First-principles data

[r2SCAN] monoclinic F6LuTl (#11): volumetric mass density = 8.48 g/cm³, formation energy with respect to competing phases = 2 meV atom⁻¹, crystal binding energy relative to isolated atoms = 4.66 eV atom⁻¹
[PBE] KSrSb (Pnma): volumetric mass density = 3.38 g/cm³, formation energy with respect to competing phases = -43 meV atom⁻¹, crystal binding energy relative to isolated atoms = 2.53 eV atom⁻¹
[r²SCAN+rVV10] monoclinic Cl3ORe (#12): volumetric mass density = 4.94 g/cm³, formation energy with respect to competing phases = 20 meV atom⁻¹, crystal binding energy relative to isolated atoms = 4.08 eV atom⁻¹, electronic DOS g(EF) = 0.39 per eV per atom
[r2SCAN] monoclinic Cd3Cl2O2 (#14): volumetric mass density = 5.64 g/cm³, formation energy with respect to competing phases = -5 meV atom⁻¹, crystal binding energy relative to isolated atoms = 2.95 eV atom⁻¹
[r2SCAN] tetragonal CaO4 (#140): volumetric mass density = 2.68 g/cm³, crystal binding energy relative to isolated atoms = 3.89 eV atom⁻¹
[r2SCAN] RhIrB (Pnma): volumetric mass density = 14.60 g/cm³, formation energy with respect to competing phases = 113 meV atom⁻¹, crystal binding energy relative to isolated atoms = 6.43 eV atom⁻¹, electronic DOS g(EF) = 0.86 per eV per atom
[r²SCAN+rVV10] rhombohedral BrClCs2 (#166): volumetric mass density = 3.58 g/cm³, formation energy with respect to competing phases = 42 meV atom⁻¹, crystal binding energy relative to isolated atoms = 3.25 eV atom⁻¹
[PBEsol] L12 Co3Ta (#221): volumetric mass density = 12.85 g/cm³, electronic DOS g(EF) = 0.83 per eV per atom; vs measured: density 12.25 g/cm³ (α, Cu3Au type, X-ray density, metastable phase, X-ray diffraction)
[r2SCAN] RbGa3S5 (I212121): volumetric mass density = 3.57 g/cm³, crystal binding energy relative to isolated atoms = 3.68 eV atom⁻¹
[r2SCAN] rhombohedral Al2B2O7Sr (#155): volumetric mass density = 2.73 g/cm³, formation energy with respect to competing phases = 22 meV atom⁻¹, crystal binding energy relative to isolated atoms = 6.50 eV atom⁻¹
[r²SCAN+rVV10] hexagonal KNaRb2S4 (#187): volumetric mass density = 2.46 g/cm³, crystal binding energy relative to isolated atoms = 3.06 eV atom⁻¹
[r2SCAN] orthorhombic Ni3O4 (#65): volumetric mass density = 5.84 g/cm³, formation energy with respect to competing phases = 11 meV atom⁻¹, crystal binding energy relative to isolated atoms = 4.73 eV atom⁻¹